crystal, space group, method, result
In4Au3AgO8, Imm2, r2SCAN meta-GGA, density 9.007 g/cm³; mean distance to the nearest neighbour 2.088 Å; lattice constant a 3.316 Å; lattice constant b 24.94 Å; lattice constant c 5.735 Å; mean distance from the In site to its 6 nearest neighbours 2.185 Å
ordered SnCd0.5Hg0.5Se2, P2/m, r2SCAN meta-GGA, density 7.013 g/cm³; mean distance to the nearest neighbour 2.910 Å; lattice constant a 7.057 Å; lattice constant b 4.095 Å; lattice constant c 7.098 Å; β of the conventional cell 90.18 °
Sb4MnSe8, R-3m, DFT (PBEsol), density 6.020 g/cm³; mean distance to the nearest neighbour 2.692 Å; lattice constant a 7.781 Å; lattice constant c 18.52 Å; mean distance from the Sb site to its 6 nearest neighbours 2.824 Å
AlNiCo7Ta3, P3m1, r2SCAN meta-GGA, density 11.41 g/cm³; mean distance to the nearest neighbour 2.472 Å; lattice constant a 4.698 Å; lattice constant c 7.928 Å; mean distance from the Ni site to its 6 nearest neighbours 2.400 Å